Formula & Space group & System & Theory & Remark & Formation enthalpy [eV/atom] & measured \\
\hline
Li2NbSbO6 & R3 & R3 order with 77% unlike pairs & SevenNet-0 (machine-learned potential) & - & -2.07 & - \\
RbNaCuBr$_4$ & I$\bar{4}$m2 & - & PET-OMat-S (machine-learned potential) & - & -1.09 & - \\
D019 MoIr$_3$ & - & - & PET-OMat-S (machine-learned potential) & - & -0.36 & - \\
mercury(II) sulfide & P6$_3$mc & - & DFT-PBEsol & doubtful & -0.22 & HgS (P3121): formation enthalpy = -58.2 kJ/mol (298 K, red form) \\